Calculations on Li<sub>13</sub>W<sub>15</sub>N<sub>28</sub> (space group C2/m, monoclinic) with r²SCAN yield an E<sub>f</sub> of -0.8 eV per atom.
With r²SCAN+rVV10, we obtain for Ta<sub>32</sub>Se<sub>5</sub>S<sub>8</sub> (space group Imm2, orthorhombic) an E<sub>f</sub> of -0.5 eV per atom.